DFT results

scalar-relativistic MP2 gives an isolated neutral Be–Y atom pair (lowest-energy electronic solution found, vs. two non-interacting atoms) (remark: not checked against measurements) an interaction energy (0.35 Å apart) of 980.3 eV, an interaction energy (0.4 Å apart) of 701.5 eV, an interaction energy (0.45 Å apart) of 511.2 eV, an interaction energy (0.5 Å apart) of 380.5 eV, an interaction energy (0.6 Å apart) of 224.8 eV and an interaction energy (0.7 Å apart) of 141.9 eV.

scalar-relativistic LDA gives an isolated pair of neutral K and Lu atoms (lowest electronic state found, relative to the separate atoms) (remark: not checked against measurements) an interaction energy (0.3 Å apart) of 7790.6 eV, an interaction energy (0.35 Å apart) of 5187.6 eV, an interaction energy (0.4 Å apart) of 3573.7 eV, an interaction energy (0.45 Å apart) of 2499.3 eV, an interaction energy (0.5 Å apart) of 1779.7 eV and an interaction energy (0.6 Å apart) of 967.8 eV.